First-principles data

PET-MAD-S 1.6+D3(BJ) (machine-learned potential) run on monoclinic Ga₄In₄SSe₇ [Pm, no. 6] (remark: without LO-TO splitting) finished: highest zone-center phonon = 303 cm⁻¹
DFT-PBE run on W3MoO12 [P4] finished: formation energy = -2.10 eV per atom
revPBE run on trigonal NbTa₃C₂N₂ [P3m1, no. 156], +2% [0001] uniaxial strain finished: density of states within about 0.2 eV of the Fermi level = 0.586 states/eV per atom
PET-MAD-S 1.6 (machine-learned potential) run on trigonal AlBN₂ [P3m1, no. 156], applied [11̄00]–[112̄0] shear of +1.5% (remark: without LO-TO splitting) finished: highest zone-center phonon = 1046 cm⁻¹
PET-OMAD-S (machine-learned potential) run on Chevrel-phase Mo₆LiSe₈ [R3̄, no. 148] finished: volume = 19.6 Å³ per atom
DFT-PBEsol run on Al2PSb [R3m], +1.2% shear strain between [1-100] and [11-20] finished: hole mass (harmonic mean over directions) = 0.229 m_e, energy relative to the unstrained cell = 0.578 meV/atom, shear stress = 0.464 GPa
PET-OMat-S (machine-learned potential) run on cubic SnSc₃C [Pm3̄m, no. 221] (remark: without LO-TO splitting) finished: highest zone-center phonon = 495 cm⁻¹
SevenNet-0 (machine-learned potential) run on GaAlNAs [P3m1], +1% biaxial strain in the (0001) plane finished: energy relative to the unstrained cell = 1.369 meV/atom, mean in-plane stress, positive in tension = 1.289 GPa